Calculated properties

Crystal  Case  Method  Zero-point vibrational energy (ZPVE) [eV]
gaseous ScCp2H⁺  doublet, rearranged, cation of: bis(cyclopentadienyl)hydridoscandium  ωB97X-D3(BJ)  4.883
gaseous NbHEt4⁻  doublet, anion of: tetraethylhydridoniobium  ωB97X-D3(BJ)  7.097
gaseous Ti(NMe2)3(SMe)  name: tris(dimethylamido)(methanethiolato)titanium  ωB97X-D3(BJ)  7.800
gaseous IrCp(vtms)⁺  doublet, cation of: (cyclopentadienyl)(vinyltrimethylsilane)iridium  ωB97X-D3(BJ)  6.593